The initial uptake of tricarbonyl(trimethylenemethane)ruthenium with no inhibitor on bare Cu(110) surface relative to amorphous SiO₂ with 4.1 OH nm⁻² (precursor pressure of 10 Pa) was studied in transition-state theory on rev-vdW-DF2//r2SCAN+rVV10 (no better than guessing on published processes) (remark: this method missed its lab check on sticking probabilities; first steps on ideal surfaces, not a film's selectivity; one patch of a glass that a learned potential made; the reference surface relaxed to a lower form; the slab has a lower form; this approach missed its lab check on selectivity; uptake on Cu(110) may be too high), where its log10 of the uptake rate on Cu(110) over that on SiO2 (150 °C) equals 8.7.